Relaxed structures from a DFT study of interstitial Zn at the Sb core of the 90° Shockley partial in GaSb (F-43m)

They can include metastable forms and reference structures, such as a clean host or a free molecule. Learned potentials proposed many of the starting structures, and made any amorphous part.

The host after the guest has left (288 Ga and 288 Sb atoms), relaxed in r2SCAN:
576
Lattice="21.2393 -21.3152 0.0118 23.7565 21.3152 -0.032 0 0 17.3492" pbc="T T T"
Sb 22.103 -18.204 0.037
Ga 24.58 -17.304 0.028
Sb 16.958 -14.651 0.017
Sb 24.474 -14.645 0.016
Ga 19.465 -13.757 0.02
Ga 26.942 -13.709 0.006
Sb 11.876 -11.12 0.011
Sb 19.438 -11.093 0.013
Sb 26.915 -11.065 0
Ga 21.948 -10.207 0.008
Sb 21.993 -7.547 0.008
Ga 16.983 -6.657 0.003
Ga 31.928 -6.69 0.001
Ga 9.31 -6.625 0.016
Ga 24.502 -6.649 0.001
Sb 9.218 -3.955 0.024
Sb 17.111 -3.994 -0.002
Sb 24.637 -3.991 0.005
Sb 31.967 -4.049 -0.011
Ga 34.476 -3.301 0.046
Ga 4.16 -3.1 0.03
Ga 19.665 -3.12 0.003
Sb 20.019 -0.472 0.001
Sb 41.419 -0.473 0.03
Sb 27.517 -0.444 -0.009
Ga 38.932 0.423 0.044
Sb 38.327 3.044 0.013
Sb 22.848 3.095 -0.008
Sb 15.509 3.224 -0.002
Ga 17.989 4.039 -0.004
Ga 25.371 3.999 -0.017
Ga 40.82 4.002 0.006
Sb 18.066 6.671 -0.012
Sb 25.497 6.662 -0.011
Ga 20.551 7.548 -0.007
Ga 35.613 7.491 -0.021
Ga 28.016 7.552 -0.017
Sb 20.583 10.194 -0.005
Sb 28.061 10.218 -0.012
Ga 23.067 11.101 -0.009
Ga 30.58 11.101 -0.018
Sb 23.036 13.757 -0.006
Sb 30.558 13.774 -0.015
Ga 25.526 14.656 -0.006
Sb 25.422 17.315 -0.001
Ga 20.431 18.176 -0.003
Sb 3.796 -0.441 0.127
Ga 8.59 0.435 0.09
Ga 1.267 0.459 0.088
Sb 34.962 -0.702 0.303
Ga 14.939 0.664 0.342
Ga 12.652 0.659 1.345
Sb 13.233 -3.87 2.008
Sb 37.502 -0.685 1.968
Sb 11.864 3.151 2.027
Sb 30.62 -11.087 2.142
Ga 13.176 -6.563 2.098
Ga 38.004 -3.28 2.131
Ga 15.862 -3.056 2.146
Ga 26.25 0.459 2.137
Sb 26.608 3.109 2.148
Ga 29.169 3.984 2.127
Ga 7.021 4.061 2.131
Ga 14.28 4.14 2.13
Sb 29.275 6.656 2.144
Ga 31.82 7.513 2.131
Ga 9.407 7.598 2.101
Sb 16.861 10.168 2.148
Sb 31.86 10.207 2.142
Sb 18.352 -18.213 2.208
Ga 20.842 -17.303 2.205
Sb 20.728 -14.648 2.189
Sb 28.176 -14.612 2.157
Ga 15.632 -13.816 2.184
Ga 23.223 -13.756 2.182
Sb 15.642 -11.123 2.174
Sb 23.194 -11.098 2.175
Ga 33.116 -10.265 2.156
Ga 10.621 -10.18 2.183
Ga 18.164 -10.221 2.183
Ga 25.685 -10.192 2.173
Sb 33.109 -7.638 2.162
Sb 10.639 -7.477 2.178
Sb 18.213 -7.545 2.189
Sb 25.728 -7.539 2.17
Ga 35.613 -6.88 2.177
Ga 20.742 -6.667 2.179
Ga 28.226 -6.646 2.158
Sb 35.598 -4.276 2.203
Sb 5.462 -3.965 2.205
Sb 20.877 -4.002 2.188
Sb 28.34 -3.991 2.161
Ga 23.407 -3.1 2.171
Ga 30.843 -3.106 2.172
Ga 7.972 -3.023 2.237
Sb 31.143 -0.455 2.171
Sb 16.407 -0.437 2.242
Sb 23.709 -0.447 2.177
Ga 18.903 0.428 2.2
Ga 42.524 0.455 2.22
Sb 34.25 3.008 2.196
Sb 4.583 3.106 2.185
Sb 19.146 3.085 2.164
Ga 36.889 3.833 2.157
Ga 21.641 3.986 2.166
Sb 36.866 6.547 2.152
Sb 21.764 6.644 2.163
Sb 14.344 6.753 2.158
Ga 16.848 7.538 2.156
Ga 24.262 7.552 2.159
Sb 24.308 10.215 2.161
Ga 19.337 11.068 2.159
Ga 26.812 11.114 2.158
Sb 19.304 13.713 2.158
Sb 26.793 13.78 2.164
Ga 21.774 14.628 2.162
Ga 29.302 14.682 2.163
Sb 21.666 17.281 2.167
Ga 24.132 18.191 2.165
Sb 23.789 20.851 2.198
Ga 33.675 0.389 2.335
Ga 5.081 0.461 2.283
Sb 7.671 -0.357 2.43
Sb 12.67 -0.383 3.876
Ga 12.081 -2.982 4.23
Ga 10.666 4.104 4.228
Sb 24.468 -14.648 4.35
Ga 26.949 -13.749 4.34
Sb 11.874 -11.127 4.35
Sb 19.427 -11.121 4.346
Sb 26.913 -11.096 4.336
Ga 14.382 -10.181 4.332
Ga 21.937 -10.226 4.343
Ga 29.398 -10.208 4.317
Sb 21.99 -7.563 4.341
Sb 29.418 -7.565 4.326
Sb 14.411 -7.482 4.306
Ga 24.494 -6.654 4.336
Ga 31.913 -6.721 4.329
Sb 31.964 -4.081 4.336
Sb 39.219 -4.087 4.332
Sb 24.629 -3.997 4.337
Ga 27.138 -3.091 4.327
Sb 41.212 -0.48 4.318
Sb 27.416 -0.437 4.323
Ga 38.572 0.336 4.308
Ga 29.925 0.472 4.311
Sb 38.235 3.005 4.326
Sb 15.431 3.097 4.276
Sb 22.857 3.094 4.334
Sb 30.375 3.107 4.326
Sb 8.195 3.227 4.331
Ga 40.762 3.949 4.332
Ga 17.923 3.962 4.326
Ga 25.38 4.004 4.322
Ga 32.963 3.957 4.338
Sb 18.04 6.614 4.322
Sb 33.05 6.632 4.327
Sb 10.645 6.735 4.253
Sb 25.51 6.669 4.324
Ga 20.527 7.519 4.329
Ga 35.601 7.483 4.324
Ga 13.123 7.592 4.328
Ga 28.031 7.566 4.316
Sb 13.116 10.214 4.323
Sb 20.564 10.175 4.327
Sb 28.086 10.239 4.321
Ga 15.63 10.996 4.325
Ga 23.051 11.084 4.33
Ga 30.61 11.144 4.312
Sb 15.618 13.612 4.326
Sb 23.017 13.744 4.333
Sb 30.625 13.833 4.319
Ga 18.06 14.584 4.325
Ga 25.507 14.64 4.331
Sb 25.391 17.3 4.336
Ga 20.412 18.196 4.326
Sb 22.107 -18.206 4.371
Ga 24.586 -17.301 4.364
Sb 16.925 -14.696 4.352
Ga 19.439 -13.788 4.354
Ga 16.955 -6.624 4.356
Ga 9.395 -6.51 4.355
Sb 17.05 -3.949 4.367
Sb 9.42 -3.795 4.363
Ga 34.447 -3.265 4.351
Ga 4.121 -3.115 4.364
Ga 19.625 -3.102 4.353
Sb 3.739 -0.456 4.383
Sb 19.972 -0.452 4.431
Ga 15.155 0.423 4.396
Ga 22.513 0.442 4.375
Ga 1.216 0.451 4.388
Sb 34.859 -0.668 4.457
Ga 8.793 0.661 4.692
Ga 11.074 0.647 5.698
Sb 11.816 3.14 6.376
Ga 9.414 7.574 6.44
Sb 18.324 -18.229 6.533
Ga 20.824 -17.321 6.532
Sb 20.714 -14.662 6.524
Sb 28.172 -14.609 6.523
Ga 15.616 -13.832 6.513
Ga 23.213 -13.769 6.52
Sb 15.635 -11.137 6.496
Sb 23.185 -11.108 6.513
Sb 30.619 -11.104 6.479
Ga 33.107 -10.261 6.499
Ga 10.62 -10.181 6.517
Ga 18.159 -10.238 6.511
Ga 25.677 -10.201 6.501
Sb 18.218 -7.565 6.506
Sb 33.1 -7.638 6.498
Sb 10.637 -7.481 6.522
Sb 25.716 -7.546 6.505
Ga 35.606 -6.892 6.5
Ga 20.744 -6.678 6.508
Ga 28.213 -6.655 6.496
Ga 13.171 -6.565 6.494
Sb 35.578 -4.291 6.491
Sb 5.439 -4.001 6.515
Sb 20.882 -4.016 6.506
Sb 28.317 -4.002 6.502
Sb 13.222 -3.87 6.483
Ga 37.971 -3.266 6.513
Ga 7.937 -3.051 6.511
Ga 23.412 -3.11 6.508
Ga 30.815 -3.124 6.499
Sb 37.439 -0.673 6.539
Sb 23.743 -0.459 6.52
Sb 31.042 -0.471 6.497
Ga 33.551 0.337 6.472
Ga 42.405 0.424 6.526
Ga 26.252 0.471 6.508
Sb 34.189 2.969 6.494
Sb 4.583 3.117 6.52
Sb 19.12 3.076 6.505
Sb 26.595 3.119 6.502
Ga 36.835 3.789 6.498
Ga 14.302 4.002 6.464
Ga 21.631 3.972 6.5
Ga 29.139 4.014 6.497
Ga 7.032 4.07 6.525
Sb 36.852 6.519 6.493
Sb 21.758 6.635 6.498
Sb 14.324 6.652 6.481
Sb 29.264 6.679 6.496
Ga 16.823 7.492 6.49
Ga 24.261 7.538 6.495
Ga 31.798 7.559 6.492
Sb 16.855 10.127 6.491
Sb 24.305 10.201 6.495
Sb 31.85 10.236 6.492
Ga 19.327 11.055 6.494
Ga 26.81 11.095 6.493
Sb 19.296 13.706 6.495
Sb 26.783 13.759 6.493
Ga 21.763 14.634 6.499
Ga 29.29 14.651 6.486
Sb 21.651 17.294 6.501
Ga 24.122 18.2 6.504
Sb 23.748 20.858 6.527
Ga 15.816 -3.018 6.559
Sb 7.343 -0.433 6.618
Ga 18.673 0.435 6.595
Ga 4.865 0.456 6.57
Sb 16.069 -0.356 6.744
Sb 11.067 -0.415 8.208
Sb 34.86 -0.678 8.48
Ga 29.401 -10.203 8.648
Sb 14.444 -7.532 8.64
Ga 34.46 -3.277 8.635
Ga 11.725 -3.011 8.556
Ga 32.964 3.958 8.649
Ga 10.681 4.088 8.562
Sb 10.636 6.718 8.609
Ga 13.122 7.562 8.645
Sb 13.115 10.192 8.648
Sb 22.104 -18.211 8.698
Ga 24.58 -17.308 8.695
Sb 16.924 -14.685 8.686
Sb 24.471 -14.65 8.687
Ga 19.438 -13.779 8.69
Ga 26.938 -13.714 8.678
Sb 11.872 -11.124 8.688
Sb 19.424 -11.111 8.686
Sb 26.909 -11.072 8.673
Ga 14.391 -10.216 8.666
Ga 21.936 -10.219 8.682
Sb 21.984 -7.557 8.684
Sb 29.422 -7.56 8.66
Ga 16.981 -6.66 8.677
Ga 24.492 -6.656 8.679
Ga 31.916 -6.714 8.665
Ga 9.312 -6.626 8.691
Sb 31.971 -4.075 8.66
Sb 39.216 -4.099 8.688
Sb 9.222 -3.956 8.697
Sb 17.11 -3.996 8.674
Sb 24.622 -3.997 8.684
Ga 4.157 -3.104 8.696
Ga 19.664 -3.122 8.682
Ga 27.133 -3.09 8.677
Sb 20.021 -0.473 8.686
Sb 41.214 -0.484 8.734
Sb 27.415 -0.436 8.692
Ga 38.592 0.343 8.732
Ga 1.245 0.448 8.723
Ga 22.542 0.441 8.685
Ga 29.93 0.471 8.689
Sb 38.243 3.008 8.673
Sb 8.258 3.113 8.665
Sb 22.849 3.093 8.676
Sb 30.376 3.108 8.669
Sb 15.512 3.226 8.674
Ga 17.994 4.038 8.673
Ga 25.372 3.998 8.68
Ga 40.766 3.959 8.664
Sb 33.05 6.634 8.659
Sb 18.068 6.67 8.669
Sb 25.499 6.661 8.672
Ga 28.019 7.549 8.676
Ga 35.6 7.485 8.66
Ga 20.552 7.551 8.665
Sb 20.58 10.199 8.664
Sb 28.062 10.215 8.67
Ga 15.626 10.986 8.657
Ga 23.067 11.1 8.662
Ga 30.58 11.099 8.672
Sb 15.614 13.606 8.652
Sb 23.032 13.757 8.662
Sb 30.56 13.771 8.666
Ga 18.058 14.573 8.666
Ga 25.523 14.652 8.663
Sb 25.418 17.311 8.662
Ga 20.405 18.189 8.674
Sb 3.783 -0.446 8.781
Ga 8.599 0.433 8.76
Ga 14.944 0.665 9.017
Ga 12.655 0.659 10.02
Ga 33.719 0.395 10.644
Sb 13.233 -3.869 10.683
Sb 11.865 3.15 10.703
Sb 28.177 -14.612 10.83
Sb 15.643 -11.121 10.846
Sb 23.195 -11.097 10.848
Sb 30.621 -11.086 10.815
Ga 33.117 -10.263 10.83
Ga 25.687 -10.19 10.847
Sb 33.11 -7.635 10.831
Sb 25.731 -7.537 10.845
Ga 35.614 -6.877 10.824
Ga 13.176 -6.563 10.771
Ga 28.229 -6.644 10.832
Sb 35.604 -4.271 10.796
Sb 28.347 -3.988 10.836
Ga 15.861 -3.057 10.822
Ga 30.851 -3.102 10.827
Sb 31.174 -0.453 10.814
Ga 42.531 0.459 10.821
Sb 34.261 3.016 10.791
Sb 19.146 3.085 10.844
Ga 36.898 3.837 10.839
Ga 21.64 3.987 10.847
Ga 7.021 4.062 10.802
Ga 14.28 4.14 10.806
Sb 36.87 6.55 10.833
Sb 21.764 6.645 10.836
Sb 29.275 6.657 10.848
Sb 14.344 6.753 10.837
Ga 16.848 7.538 10.838
Ga 9.408 7.599 10.775
Ga 24.262 7.553 10.839
Sb 16.861 10.168 10.839
Sb 24.308 10.216 10.836
Sb 31.86 10.207 10.842
Ga 19.338 11.066 10.833
Ga 26.812 11.115 10.837
Sb 19.305 13.71 10.835
Sb 26.793 13.781 10.836
Ga 21.775 14.626 10.831
Ga 29.302 14.682 10.839
Sb 21.667 17.28 10.828
Ga 24.133 18.19 10.828
Sb 23.793 20.851 10.836
Sb 18.353 -18.21 10.856
Ga 20.844 -17.302 10.86
Sb 20.729 -14.646 10.855
Ga 15.635 -13.813 10.858
Ga 23.224 -13.755 10.851
Ga 10.621 -10.179 10.861
Ga 18.165 -10.219 10.857
Sb 10.638 -7.476 10.853
Sb 18.214 -7.544 10.863
Ga 20.742 -6.666 10.856
Sb 5.462 -3.964 10.874
Sb 20.877 -4.002 10.867
Ga 38.013 -3.282 10.891
Ga 23.408 -3.099 10.858
Ga 7.972 -3.023 10.908
Sb 16.406 -0.437 10.922
Sb 23.713 -0.446 10.884
Ga 18.902 0.429 10.883
Ga 5.083 0.462 10.936
Ga 26.256 0.46 10.888
Sb 4.583 3.106 10.853
Sb 26.609 3.11 10.853
Ga 29.171 3.985 10.867
Ga 31.821 7.514 10.857
Sb 37.531 -0.685 11.081
Sb 7.673 -0.357 11.095
Sb 12.663 -0.383 12.551
Sb 34.983 -0.702 12.689
Ga 12.078 -2.983 12.904
Ga 10.664 4.109 12.903
Sb 10.646 6.741 12.928
Sb 22.106 -18.199 13.033
Ga 24.586 -17.297 13.032
Sb 16.962 -14.658 13.021
Sb 24.473 -14.642 13.021
Ga 19.468 -13.763 13.025
Ga 26.954 -13.742 13.013
Sb 11.877 -11.121 13.025
Sb 19.444 -11.101 13.02
Sb 26.922 -11.088 13.01
Ga 14.387 -10.175 13.005
Ga 21.951 -10.212 13.017
Ga 29.408 -10.196 12.991
Sb 22.002 -7.552 13.016
Sb 29.435 -7.551 12.999
Sb 14.412 -7.478 12.98
Ga 31.929 -6.692 12.995
Ga 16.957 -6.621 13.03
Ga 24.506 -6.645 13.013
Ga 9.393 -6.508 13.031
Sb 39.252 -4.114 13.049
Sb 24.648 -3.989 13.013
Sb 31.969 -4.048 13.012
Sb 17.05 -3.947 13.042
Sb 9.416 -3.793 13.037
Ga 34.477 -3.298 12.952
Ga 4.125 -3.111 13.031
Ga 19.625 -3.1 13.031
Ga 27.161 -3.083 13.013
Sb 3.755 -0.45 13.039
Sb 41.436 -0.47 13.016
Sb 27.537 -0.444 13.018
Ga 38.95 0.421 13.006
Ga 1.241 0.462 13.025
Sb 38.329 3.04 12.99
Sb 15.427 3.096 12.953
Sb 22.855 3.096 13.017
Sb 30.439 3.051 13.024
Sb 8.191 3.231 13.005
Ga 33.051 3.846 13.023
Ga 17.918 3.962 13.004
Ga 25.379 4.006 13.017
Ga 40.821 3.996 12.992
Sb 18.038 6.614 13.002
Sb 33.09 6.561 13.022
Sb 25.507 6.672 13.007
Ga 20.525 7.516 13.003
Ga 35.617 7.49 13.004
Ga 13.123 7.603 13.005
Ga 28.028 7.571 13.007
Sb 13.118 10.227 13
Sb 20.567 10.169 12.999
Sb 28.085 10.244 13.003
Ga 15.625 11.033 13.005
Ga 23.052 11.085 13.003
Ga 30.61 11.147 13.002
Sb 15.612 13.659 13.003
Sb 23.022 13.744 13.001
Sb 30.623 13.837 13
Ga 18.08 14.564 13.017
Ga 25.51 14.644 13.001
Sb 25.396 17.303 13.001
Ga 20.44 18.178 13.003
Sb 19.97 -0.451 13.114
Ga 15.147 0.422 13.072
Ga 22.509 0.445 13.069
Ga 30.122 0.383 13.119
Ga 8.784 0.664 13.365
Ga 11.066 0.647 14.373
Sb 11.812 3.141 15.051
Ga 14.297 4.005 15.139
Ga 9.42 7.592 15.115
Sb 18.351 -18.207 15.209
Ga 20.844 -17.305 15.208
Sb 20.733 -14.645 15.199
Sb 28.177 -14.599 15.198
Ga 15.681 -13.77 15.187
Ga 23.228 -13.756 15.194
Sb 15.665 -11.092 15.17
Sb 23.197 -11.096 15.188
Sb 30.634 -11.081 15.154
Ga 10.62 -10.181 15.191
Ga 18.185 -10.209 15.186
Ga 25.688 -10.19 15.176
Ga 33.121 -10.218 15.174
Sb 33.124 -7.586 15.174
Sb 10.635 -7.481 15.196
Sb 18.232 -7.544 15.18
Sb 25.733 -7.536 15.18
Ga 35.622 -6.778 15.176
Ga 20.757 -6.665 15.183
Ga 13.17 -6.566 15.169
Ga 28.231 -6.644 15.171
Sb 35.609 -4.149 15.175
Sb 5.434 -3.992 15.19
Sb 20.895 -4.006 15.18
Sb 28.355 -3.996 15.176
Sb 13.218 -3.871 15.158
Ga 38.02 -3.156 15.183
Ga 23.426 -3.101 15.181
Ga 7.934 -3.047 15.187
Ga 15.812 -3.019 15.233
Ga 30.829 -3.03 15.176
Sb 23.781 -0.454 15.191
Sb 31.536 -0.498 15.178
Sb 37.867 -0.482 15.195
Ga 35.313 0.388 15.176
Ga 4.854 0.461 15.245
Ga 26.311 0.455 15.176
Ga 42.581 0.466 15.203
Sb 34.49 2.974 15.171
Sb 4.577 3.124 15.195
Sb 19.114 3.074 15.18
Sb 26.625 3.111 15.175
Ga 37.011 3.923 15.173
Ga 21.621 3.975 15.174
Ga 29.183 3.991 15.17
Ga 7.029 4.077 15.2
Sb 21.754 6.638 15.173
Sb 36.933 6.609 15.167
Sb 14.322 6.656 15.155
Sb 29.277 6.662 15.17
Ga 16.817 7.506 15.165
Ga 24.253 7.545 15.17
Ga 31.82 7.519 15.166
Sb 16.851 10.144 15.165
Sb 24.302 10.207 15.17
Sb 31.86 10.21 15.166
Ga 19.336 11.037 15.17
Ga 26.805 11.105 15.168
Sb 19.319 13.68 15.172
Sb 26.781 13.768 15.168
Ga 21.78 14.629 15.174
Ga 29.287 14.661 15.161
Sb 21.682 17.287 15.177
Ga 24.149 18.203 15.179
Sb 23.863 20.871 15.202
Sb 7.334 -0.429 15.294
Ga 18.66 0.434 15.27
Sb 16.06 -0.358 15.419
Sb 11.059 -0.414 16.885
Ga 11.722 -3.01 17.232
Ga 30.097 0.383 17.223
Ga 10.678 4.092 17.237
Ga 14.396 -10.212 17.343
Ga 29.408 -10.194 17.325
Sb 14.445 -7.529 17.315
Sb 29.436 -7.55 17.338
Sb 39.243 -4.114 17.321
Ga 27.15 -3.084 17.338
Ga 22.539 0.442 17.336
Sb 8.254 3.117 17.34
Sb 30.434 3.05 17.318
Ga 33.046 3.848 17.317
Sb 33.087 6.563 17.312
Sb 10.636 6.723 17.283
Ga 13.122 7.572 17.317
Sb 13.116 10.205 17.319
Ga 15.62 11.022 17.326
Sb 15.608 13.65 17.325
Ga 18.074 14.562 17.324
